Computed values

With GGA-PBEsol, we obtain for Na2TeSOF4 [Cm] an average volume per atom of 17.2 Å^3/atom. Calculations on La2CF2 [P-3m1] with GGA-PBEsol yield an average volume per atom of 17.7 Å^3/atom.